CuCd2GaS4 (I-4) by PBEsol (remark: doubtful) → ε(0) 11
barium tetrafluorostannate (BaSnF4) (Amm2), lattice fixed to that of BaGeF4 by SG4 → ε(0) 11